DFT results

| Crystal | Space group | Functional | Result |
|---|---|---|---|
| Sn₂Te₃ (tin telluride) | R3̄m, no. 166 | vdW-DF3-opt2 | crystal density 6.55 g/cm³; ΔE vs. competing phases 33 meV atom⁻¹; DOS(E_F) 0.48 per eV per atom |
| Ba₂Cu₂HfSe₅ (barium copper hafnium selenide) | C2/m, no. 12 | DFT-r2SCAN | crystal density 6.45 g/cm³; ΔE vs. competing phases -3 meV atom⁻¹; atomisation energy per atom 4.59 eV atom⁻¹ |